- a-SiO2 (4.1 OH/nm²), reaction C4H7O2* + H* → C3H8 + CO2* at a full inhibitor layer of butanoic acid (bound by nPrCOOH + OH* → C4H7O2* + H2O; 3.4 per nm²), lateral cell area: 1.45 nm²: transition-state theory on r2SCAN+rVV10 (remark: this method missed its lab check on layers' densities and losses; a higher saddle may lie on the way; one patch of a glass that a learned potential made; the loss may only thin the layer; the slab has a lower form; with estimated vibrations) log10 of the net rate per site in s⁻¹ at 150 °C, for this reaction in the absence of competing ones -28.6, log10 of the net rate per site in s⁻¹ at 250 °C, for this reaction in the absence of competing ones -20.5, log10 of the net rate per site in s⁻¹ at 350 °C, for this reaction in the absence of competing ones -15.1, log10 of the net rate per site in s⁻¹ at 450 °C, for this reaction in the absence of competing ones -11.1
- clean Mo(110), reaction ZnEt2 → C4H9Zn* + H* (by C-H scission; ZnEt2 = diethylzinc) at a full inhibitor layer of aniline (bound by aniline → C6H6N* + ½ H2; 2.6 per nm²), surface cell area 1.54 nm², p = 10 Pa: transition-state theory on optB88-vdW//r2SCAN+rVV10 (remark: not checked against measurements; assumes that the H is carried off; its electronic state is in doubt; the inhibitors move aside, over an unknown barrier; with estimated vibrations) log10 of the net rate per site in s⁻¹ at 150 °C, for this reaction in the absence of competing ones -18.7, log10 of the net rate per site in s⁻¹ at 250 °C, for this reaction in the absence of competing ones -15.1, log10 of the net rate per site in s⁻¹ at 350 °C, for this reaction in the absence of competing ones -12.6
- clean W(110), reaction [C3H8N]* + HfCl4 → Cl* + [C3H8N]HfCl3* at a full inhibitor layer of trimethylamine (bound by NMe3 → C3H8N* + ½ H2; 3.4 per nm²), surface cell area 1.48 nm², p = 10 Pa: transition-state theory on rev-vdW-DF2//r2SCAN+rVV10 (remark: not checked against measurements; a product has no bond to the surface, and might desorb; includes a rearrangement of the surface; the product can fall back, so it assumes a further step that takes 1 s; the top may be a constrained point on the way into the layer; with estimated vibrations) log10 of the net rate per site in s⁻¹ at 150 °C, for this reaction in the absence of competing ones -8.3, log10 of the net rate per site in s⁻¹ at 250 °C, for this reaction in the absence of competing ones -9.4, log10 of the net rate per site in s⁻¹ at 350 °C, for this reaction in the absence of competing ones -10.1
- amorphous Al2O3 with 7.2 OH per nm², reaction O-H* + Mo(PhEt)2 → O-Mo(PhEt)(PhEt·H)* (Mo(PhEt)2 = bis(ethylbenzene)molybdenum) at a full inhibitor layer of (dimethylamino)trimethylsilane (bound by SiMe3(NMe2) + H* → SiC3H9* + C2H7N; 2.7 per nm²), 1.11 nm² cell, gas at 10 Pa: transition-state theory on r2SCAN+rVV10 (remark: not checked against measurements; a spectator ligand has slipped on or left its metal; crowded by its periodic images; one patch of a glass that a learned potential made; the product can fall back, so it assumes a further step that takes 1 s; the slab has a lower form; with estimated vibrations) log10 of the net rate per site in s⁻¹ at 150 °C, for this reaction in the absence of competing ones -46.3, log10 of the net rate per site in s⁻¹ at 250 °C, for this reaction in the absence of competing ones -40.6, log10 of the net rate per site in s⁻¹ at 350 °C, for this reaction in the absence of competing ones -36.7
- silicon (100) surface, 2×1 dimer reconstruction, with one hydrogen atom on each dimer atom, reaction TiBr4 → TiBr3* + Br* (opening one of the surface's Si-Si bonds), surface cell area 1.18 nm², p = 10 Pa: transition-state theory on HSE06-D3(BJ)//r2SCAN+rVV10 (remark: r2SCAN+rVV10 missed its lab check on sticking probabilities; the product can fall back, so it assumes a further step that takes 1 s; with estimated vibrations) log10 of the net rate per site in s⁻¹ at 150 °C, for this reaction in the absence of competing ones -14.3, log10 of the net rate per site in s⁻¹ at 250 °C, for this reaction in the absence of competing ones -14.2, log10 of the net rate per site in s⁻¹ at 350 °C, for this reaction in the absence of competing ones -14.1, log10 of the net rate per site in s⁻¹ at 450 °C, for this reaction in the absence of competing ones -14.1
- clean Ru(0001), reaction HfCp(NMe2)3 → Hf(C5H5)(NMe2)2* + NMe2* (HfCp(NMe2)3 = (cyclopentadienyl)tris(dimethylamido)hafnium) at a full inhibitor layer of trimethylamine (bound by NMe3 → C3H8N* + ½ H2; 3.2 per nm²), surface cell area 1.57 nm², p = 10 Pa: transition-state theory on r2SCAN+rVV10 (remark: not checked against measurements; a product has no bond to the surface, and might desorb; from a constrained structure, not a true saddle; other bonds change too; the inhibitors move aside, over an unknown barrier; the product can fall back, so it assumes a further step that takes 1 s; with estimated vibrations) log10 of the net rate per site in s⁻¹ at 150 °C, for this reaction in the absence of competing ones -28.5, log10 of the net rate per site in s⁻¹ at 250 °C, for this reaction in the absence of competing ones -26.8, log10 of the net rate per site in s⁻¹ at 350 °C, for this reaction in the absence of competing ones -25.7
- bare TiN(100) surface, reaction MoO2Cl2 → MoO2Cl* + Cl* at a full inhibitor layer of butyltrihydroxysilane (bound by Si(nBu)(OH)3 → SiC4H11O3* + ½ H2; 5.6 per nm²), less one molecule per cell,, surface cell area 1.78 nm², p = 10 Pa: transition-state theory on r2SCAN+rVV10 (remark: not checked against measurements; from a constrained structure, not a true saddle; the product can fall back, so it assumes a further step that takes 1 s; with estimated vibrations) log10 of the net rate per site in s⁻¹ at 250 °C, for this reaction in the absence of competing ones -8.2, log10 of the net rate per site in s⁻¹ at 400 °C, for this reaction in the absence of competing ones -9.6, log10 of the net rate per site in s⁻¹ at 550 °C, for this reaction in the absence of competing ones -10.4
- bare Cu(111), reaction triazole → C2H2N3* + H* (by N-H scission; triazole = 1,2,4-triazole), 0.88 nm² cell, gas at 10 Pa: transition-state theory on optB88-vdW//r2SCAN+rVV10 (remark: r2SCAN+rVV10 missed its lab check on sticking probabilities; assumes that the H is carried off) log10 of the net rate per site in s⁻¹ at 150 °C, for this reaction in the absence of competing ones -1.2, log10 of the net rate per site in s⁻¹ at 250 °C, for this reaction in the absence of competing ones -0.8, log10 of the net rate per site in s⁻¹ at 350 °C, for this reaction in the absence of competing ones -0.5, log10 of the net rate per site in s⁻¹ at 450 °C, for this reaction in the absence of competing ones -0.3
- amorphous Si3N4 film surface with NH2 and NH site densities of 4.3 and 4.3 nm⁻², respectively, reaction N-H* + Ru(cymene)(chd) → N-Ru(cymene)(chd·H)* (Ru(cymene)(chd) = (1,3-cyclohexadiene)(p-cymene)ruthenium) at a full inhibitor layer of acetylacetone (enol) (bound by Hacac + NH2* → C5H7O2* + NH3; 3.4 per nm²), less one molecule per cell,, surface cell area 1.16 nm², p = 10 Pa: transition-state theory on HSE06-D3(BJ)//r2SCAN+rVV10 (remark: not checked against measurements; a by-product's leaving isn't counted; a higher saddle may lie on the way; a spectator ligand has slipped on or left its metal; crowded by its periodic images; from a constrained structure, not a true saddle; its edge-sharing tetrahedra may be unusually reactive; one patch of a glass that a learned potential made; other bonds change too; the slab has a lower form; with estimated vibrations) log10 of the net rate per site in s⁻¹ at 150 °C, for this reaction in the absence of competing ones -49.5, log10 of the net rate per site in s⁻¹ at 250 °C, for this reaction in the absence of competing ones -40.2, log10 of the net rate per site in s⁻¹ at 350 °C, for this reaction in the absence of competing ones -33.8
- a-HfO2 (6.7 OH/nm²), reaction APTES → Si(OEt)2(C3H8N)* + OEt* (with further changes of bonds; APTES = (3-aminopropyl)triethoxysilane), surface cell area 1.19 nm², p = 10 Pa: transition-state theory on optB88-vdW//r2SCAN+rVV10 (remark: r2SCAN+rVV10 missed its lab check on sticking probabilities; a lower path may exist; one patch of a glass that a learned potential made; other bonds change too; the product can fall back, so it assumes a further step that takes 1 s) log10 of the net rate per site in s⁻¹ at 150 °C, for this reaction in the absence of competing ones 0.6, log10 of the net rate per site in s⁻¹ at 250 °C, for this reaction in the absence of competing ones 2.5, log10 of the net rate per site in s⁻¹ at 350 °C, for this reaction in the absence of competing ones 2.3, log10 of the net rate per site in s⁻¹ at 450 °C, for this reaction in the absence of competing ones -0.2
- a-TiO2 (4.1 OH/nm²), reaction O-H* + MoO2Cl2 → O-MoO2Cl* + HCl at a full inhibitor layer of acetic acid (bound by AcOH + OH* → C2H3O2* + H2O; 4.1 per nm²), less one molecule per cell,, surface cell area 1.46 nm², p = 10 Pa: transition-state theory on HSE06-D3(BJ)//r2SCAN+rVV10 (remark: not checked against measurements; one patch of a glass that a learned potential made; with estimated vibrations) log10 of the net rate per site in s⁻¹ at 250 °C, for this reaction in the absence of competing ones 3.2, log10 of the net rate per site in s⁻¹ at 400 °C, for this reaction in the absence of competing ones 2.3, log10 of the net rate per site in s⁻¹ at 550 °C, for this reaction in the absence of competing ones 1.8
- Cu2O(100) with 5.6 bridging OH per nm² (a model of copper's native oxide), reaction Ru(tmm)(CO)3 → Ru(tmm)(CO)2* + CO (Ru(tmm)(CO)3 = tricarbonyl(trimethylenemethane)ruthenium) at a full inhibitor layer of acetylacetone (enol) (bound by Hacac + OH* → C5H7O2* + H2O; 2.8 per nm²), 1.43 nm² cell, gas at 10 Pa: transition-state theory on r2SCAN+rVV10 (remark: not checked against measurements; a higher saddle may lie on the way; from a constrained structure, not a true saddle; the constraint may raise the top; with estimated vibrations) log10 of the net rate per site in s⁻¹ at 150 °C, for this reaction in the absence of competing ones -31.7, log10 of the net rate per site in s⁻¹ at 250 °C, for this reaction in the absence of competing ones -25.9, log10 of the net rate per site in s⁻¹ at 350 °C, for this reaction in the absence of competing ones -21.9